KLaTc2O6 in Pmma
functional: r²SCAN
calculated minimum direct band gap: 1.62 eV

Tl2PdCl4 in P4/mmm, gap: HSE06, wavelength: 1550, thickness: 500
functional: HSE06, changed by as much as spin-orbit coupling changes PBE's
calculated SOC-corrected band gap: 1.85 eV

orthorhombic La2BaS4 in Cmcm, start: r²SCAN
functional: G0W0 from r²SCAN
lowest direct QP gap from one-shot GW starting from r2SCAN: 3.04 eV
difference between the direct and fundamental band gaps (G0W0 from r2SCAN): 0.13 eV

tetragonal Mn5Si2P in I4/mcm
functional: r²SCAN
mass density: 5.94 g/cm^3
energy relative to the most stable decomposition products: 86 meV per atom
cohesion energy: 3.96 eV atom⁻¹
total density of states (TDOS) at EF: 0.37 per eV per atom